Simulation summary

We ran DFT-PBEsol on Ta substituting for Zr (next to 6 N) in Hf3Zr2C2N3 (space group R3m) (25% Ta) and found that its near-Fermi-level density of states (DOS, window half-width ≈ 0.4 eV) is 0.257 states/eV per atom.

We ran r²SCAN+rVV10 on a (110)-oriented CrNb4N5 surface (space group #87) (9.7 Å thick) (remark: doubtful: it includes the strain energy of another functional's geometry) and found that its surface energy per unit area is 2.43 J/m2.

We ran DFT (r2SCAN) on silver lanthanum molybdate (LaAgMo2O8) (space group #82) and found that its directionally averaged hole effective mass (harmonic mean) is 5.478 m_0.

When A15 AlV3 is calculated with WC, the near-Fermi-level density of states (DOS, window half-width ≈ 0.4 eV) is 1.486 states/eV per atom and the largest single-site spin moment (m_max) is 0.000 Bohr magnetons.